Compound & Symmetry & Case & Theory & Remark & Result & measured \\
\hline
monoclinic Pd$_3$Cu$_7$ & C2/m & -2.4% [001] uniaxial strain & DFT-HSE06 & - & calculated electronic band gap 0.00 eV & - \\
tetragonal La$_2$IrO$_5$ & I4/m & pressure: 10 GPa & SOGGA & - & calculated electronic band gap 0.00 eV & - \\
Cr3C2 & Cmcm & +2% biaxial strain in the (001) plane & DFT-HSE06 & - & calculated electronic band gap 0.00 eV & unstrained Cr3C2 (Pnma): band gap 0 eV (metallic, no gap) \\
monoclinic Ga$_2$Ge$_2$Te$_7$ & C2/m & - & PET-OMAD-S (machine-learned potential) & - & lowest optical phonon frequency at Γ (imaginary shown as negative) -33.83 1/cm & - \\
Cd2Mg6S5Te3 & P3m1 & -1% biaxial strain in the (0001) plane & DFT-PBEsol & - & CBM effective mass 0.21 m_0 & - \\
tetragonal HfNi$_8$ & I4/mmm & - & MACE-MPA-0 (machine-learned potential) & without LO-TO splitting & maximum zone-center phonon frequency (no LO-TO splitting) 241 1/cm & - \\
orthorhombic Pd$_2$Pt$_6$In & Imm2 & biaxial ε$_∥$ = +2.25%, (100) plane & SevenNet-l3i5 (machine-learned potential) & - & V/N 16.2 Å³ per atom & - \\
Ca2Ni4AgSb3 & P-4m2 & on the lattice of Ca2Pd4AgSb3 & HISS+SOC & - & calculated electronic band gap 0.00 eV & - \\
trigonal TeAs$_2$ & P$\bar{3}$m1 & -0.75% [1$\bar{1}$00] uniaxial strain & MACE-MPA-0+D3(BJ) (machine-learned potential) & - & V/N 24.3 Å³ per atom & - \\
trigonal Sb$_4$TeSe$_3$Br$_4$ & P3m1 & - & HSE06+D3 & - & calculated minimum direct band gap 1.439 eV; direction-averaged hole mass m$_h$ (harmonic mean) 0.866 m_0 & - \\
rhombohedral Pt$_4$Ni$_3$ & R3 & spin polarisation off & BLYP & - & calculated electronic band gap 0.00 eV & - \\
tetragonal FeSi$_5$ & I4/mcm & biaxial ε$_∥$ = -1%, (001) plane & CHGNet 0.3.0 (machine-learned potential) & - & E$_{strain}$ 1.252 meV/atom; mean in-plane stress σ$_∥$ (positive = tensile) -1.407 GPa & - \\
monoclinic Rb$_2$LaYTe$_4$ & P2/m & - & HSEsol & doubtful & CBM effective mass 0.49 m_0 & - \\
trigonal Ir$_3$Ni$_2$Cu & P3m1 & - & DFT-PBEsol & - & DOS near E$_F$ (about ±0.2 eV) 1.357 states/eV per atom & - \\
trigonal Zn$_8$S$_5$Se$_2$Te & P3m1 & - & TASK & - & CBM effective mass 0.22 m_0 & - \\
Cd3BeSe4 & R3m & - & GW (G₀W₀@r2SCAN) & - & calculated minimum direct band gap 1.892 eV & - \\
SiNbO4 & I-4m2 & - & SevenNet-l3i5 (machine-learned potential) & - & V/N 11.4 Å³ per atom & - \\
Ti3Ni2Si3Ge & Cm & - & r2SCAN-L & doubtful: it includes the strain energy of another functional's geometry & enthalpy of formation -0.57 eV per atom & - \\
Ga8Se5S3 & P3m1 & - & MACE-MPA-0+D3(BJ) (machine-learned potential) & - & enthalpy of formation -0.64 eV per atom & - \\
NiSe2 & Pbca & - & optB86b-vdW & - & DOS near E$_F$ (about ±0.4 eV) 0.650 states/eV per atom & - \\
Na2AuGaF6 & C2/m & -1% biaxial strain in the (100) plane & PET-OMAD-S (machine-learned potential) & - & V/N 14.3 Å³ per atom & - \\
BaPdAuGa & R3m & - & DFT (LDA) & - & V/N 23.1 Å³ per atom & - \\
cubic VCd$_3$ & Pm$\bar{3}$m & - & LAK & - & enthalpy of formation 0.21 eV per atom & - \\
Sr2CaPBi & P4/mmm & at 1.5 GPa & DFT-HSE06 & - & calculated minimum direct band gap 0.383 eV & - \\